Calculated properties

Crystal & Space group & System & Method & Result \\
\hline
RbGaH2 & Pnma & at 300 kelvin & r2SCAN & median heat-carrier speed in the most thermally conductive direction 1.6 km/s; median lifetime of heat-carrying phonons along the direction of highest thermal conductivity 4.9 ps \\
HfTeSe & C2/m & at 600 kelvin & r2SCAN+rVV10 & median speed of heat-carrying phonons along the lowest-κ direction 1.1 km/s; median phonon scattering time for heat-carrying modes in the direction of poorest heat conduction 34 ps \\
Mo2Se3S & P3m1 & at 600 K & r2SCAN+rVV10 & median speed of heat-carrying phonons along the lowest-κ direction 1.5 km/s; median phonon scattering time for heat-carrying modes in the direction of poorest heat conduction 40 ps \\
MoTeS & R3m & at 600 kelvin & r2SCAN+rVV10 & median heat-carrier speed in the most thermally conductive direction 2.2 km/s; median lifetime of heat-carrying phonons along the direction of highest thermal conductivity 16 ps \\
CrNbS5 & P2_1/m & at 300 kelvin & r2SCAN+rVV10 & median heat-carrier speed in the most thermally conductive direction 2.3 km/s; median lifetime of heat-carrying phonons along the direction of highest thermal conductivity 12 ps \\
ilmenite NaSbO3 & R-3 & at 600 kelvin & r2SCAN & median speed of heat-carrying phonons along the lowest-κ direction 2.0 km/s; median phonon scattering time for heat-carrying modes in the direction of poorest heat conduction 6.3 ps \\
CsCuO & Cmcm & at 300 K & r2SCAN+rVV10 & median heat-carrier speed in the most thermally conductive direction 1.7 km/s; median lifetime of heat-carrying phonons along the direction of highest thermal conductivity 1.5 ps \\
rocksaline MgMoN2 & - & at 300 kelvin & r2SCAN & median heat-carrier speed in the most thermally conductive direction 3.8 km/s; median lifetime of heat-carrying phonons along the direction of highest thermal conductivity 15 ps \\
Tb2Ti2O5S2 & I4/mmm & at 600 kelvin & r2SCAN & median heat-carrier speed in the most thermally conductive direction 2.9 km/s; median lifetime of heat-carrying phonons along the direction of highest thermal conductivity 3.6 ps \\
Ca4NF5 & Immm & at 300 kelvin & r2SCAN & median speed of heat-carrying phonons along the lowest-κ direction 2.7 km/s; median phonon scattering time for heat-carrying modes in the direction of poorest heat conduction 4.7 ps \\
PbLa3VO8 & Cmcm & at 600 kelvin & r2SCAN & median heat-carrier speed in the most thermally conductive direction 1.8 km/s; median lifetime of heat-carrying phonons along the direction of highest thermal conductivity 3.1 ps \\
Tl2B2Se7 & C2/c & at 300 K & r2SCAN+rVV10 & median heat-carrier speed in the most thermally conductive direction 1.2 km/s; median lifetime of heat-carrying phonons along the direction of highest thermal conductivity 9.7 ps \\
Ba2CaCr2O6 & I4/mmm & at 300 kelvin & r2SCAN+U & median speed of heat-carrying phonons along the lowest-κ direction 2.5 km/s; median phonon scattering time for heat-carrying modes in the direction of poorest heat conduction 17 ps \\
BiGaCr2S6 & P2_1/m & at 300 kelvin & r2SCAN & median heat-carrier speed in the most thermally conductive direction 1.9 km/s; median lifetime of heat-carrying phonons along the direction of highest thermal conductivity 13 ps \\
Cs2Zn3O4 & Ibam & at 300 K & r2SCAN & median speed of heat-carrying phonons along the lowest-κ direction 1.7 km/s; median phonon scattering time for heat-carrying modes in the direction of poorest heat conduction 9.3 ps \\
NbF4 & I4/mmm & at 300 kelvin & r2SCAN+rVV10 & median heat-carrier speed in the most thermally conductive direction 3.6 km/s; median lifetime of heat-carrying phonons along the direction of highest thermal conductivity 1.1 ps \\
Ti2O(PO4)2 & C2/m & at 600 kelvin & r2SCAN & median heat-carrier speed in the most thermally conductive direction 2.9 km/s; median lifetime of heat-carrying phonons along the direction of highest thermal conductivity 0.94 ps \\
PtTe2 & P-3m1 & at 600 K & r2SCAN+rVV10 & median heat-carrier speed in the most thermally conductive direction 1.6 km/s; median lifetime of heat-carrying phonons along the direction of highest thermal conductivity 9.8 ps \\
RhSeF & P3m1 & at 300 K & r2SCAN+rVV10 & median speed of heat-carrying phonons along the lowest-κ direction 1.2 km/s; median phonon scattering time for heat-carrying modes in the direction of poorest heat conduction 33 ps \\
ErBi2O4Cl & P4/mmm & at 600 kelvin & r2SCAN & median speed of heat-carrying phonons along the lowest-κ direction 1.3 km/s; median phonon scattering time for heat-carrying modes in the direction of poorest heat conduction 11 ps \\
ZnPtTeO6 & P-31c & at 600 K & r2SCAN & median speed of heat-carrying phonons along the lowest-κ direction 1.7 km/s; median phonon scattering time for heat-carrying modes in the direction of poorest heat conduction 4.9 ps \\
ordered ZrSe0.5S1.5 & C2/m & at 300 kelvin & r2SCAN+rVV10 & median heat-carrier speed in the most thermally conductive direction 3.2 km/s; median lifetime of heat-carrying phonons along the direction of highest thermal conductivity 22 ps \\
SrZrSe3 & Pnma & at 300 K & r2SCAN+rVV10 & median heat-carrier speed in the most thermally conductive direction 1.6 km/s; median lifetime of heat-carrying phonons along the direction of highest thermal conductivity 4.5 ps \\
As2P & C2/m & at 600 kelvin & r2SCAN+rVV10 & median heat-carrier speed in the most thermally conductive direction 2.3 km/s; median lifetime of heat-carrying phonons along the direction of highest thermal conductivity 9.5 ps \\